Calculated properties

Calculations on the (101̄0) surface of niobium manganese silicide NbMnSi (P6̄2m, #189) (outermost layer Nb, subsurface Si) with r2SCAN meta-GGA yield a mean in-plane tensile surface stress of 0.6 N/m. Calculations on the (101̄1) surface of magnesium rhodium fluoride MgRhF₆ (R3̄, #148) (outermost layer half a plane of Mg, subsurface F) with r2SCAN meta-GGA yield a mean in-plane tensile surface stress of -1.0 N/m. With r2SCAN meta-GGA, we obtain for the (103) surface of barium tantalum oxide Ba₂TaO₄ (I4/mmm, #139) (outermost layer half a plane of O, subsurface O and Ba) a mean in-plane tensile surface stress of -0.4 N/m. With r2SCAN meta-GGA, we obtain for the (0001) surface of gallium vanadium oxide GaVO₂ (R3̄m, #166) (outermost layer half a plane of Ga, subsurface O) a mean in-plane tensile surface stress of -1.1 N/m. With r2SCAN meta-GGA, we obtain for the (100) surface of lanthanum yttrium silicide La₂YSi₂ (P4/mbm, #127) (outermost layer half a plane of Y, subsurface Si) a mean in-plane tensile surface stress of 0.8 N/m. Calculations on a (100)-oriented PbFCl-type NdSF surface (outermost layer half a plane of NdSF, subsurface NdSF) with r2SCAN meta-GGA (remark: 4f levels left out) yield a mean in-plane tensile surface stress of 1.1 N/m. With r2SCAN meta-GGA, we obtain for the (10-12) surface of CaSc2S3 (P-3m1) (ending in ScS over CaS) a mean in-plane tensile surface stress of 1.6 N/m. With r2SCAN meta-GGA, we obtain for a (100)-oriented B11 TiAg surface (outermost layer TiAg, subsurface TiAg) a mean in-plane tensile surface stress of 1.9 N/m. Calculations on the (100) surface of GdNiSb2 (P4/nmm) (ending in GdNiSb2 over GdNiSb2) with r2SCAN meta-GGA yield a mean in-plane tensile surface stress of 1.2 N/m. With r²SCAN+rVV10, we obtain for the (111̄) surface of magnesium gold fluoride MgAu₂F₈ (C2/m, #12) (outermost layer F, subsurface F, Au (out of AuF), F (out of AuF), F and Mg) a mean in-plane tensile surface stress of -0.1 N/m. With r²SCAN+rVV10, we obtain for the (01-15) surface of La2Ga2Te (R-3m) (ending in Ga over La) a mean in-plane tensile surface stress of 0.8 N/m. Calculations on a (100)-oriented NaH₂AsO₄·H₂O surface (P2₁/m, #11) (outermost layer half a plane of Na, subsurface 2 O) with r²SCAN+rVV10 yield a mean in-plane tensile surface stress of 0.0 N/m. Calculations on a (101)-oriented Bi₂O₂Se surface (I4/mmm, #139) (outermost layer Bi, subsurface O) with r2SCAN meta-GGA yield a mean in-plane tensile surface stress of 0.5 N/m. Calculations on the (301) surface of Mg8Ga (I4/mmm) (ending in Mg8Ga over Mg8Ga) with r2SCAN meta-GGA yield a mean in-plane tensile surface stress of 1.2 N/m. Calculations on the (121̄) surface of lanthanum tungsten oxide La₃WO₇ (P2₁/m, #11) (outermost layer half a plane of O, subsurface O and O) with r²SCAN+U yield a mean in-plane tensile surface stress of 0.8 N/m. With r²SCAN+rVV10, we obtain for the (001) surface of strontium gallium phosphide Sr₃GaP₃ (Cmce, #64) (outermost layer Sr, subsurface 2 Sr) a mean in-plane tensile surface stress of 0.8 N/m.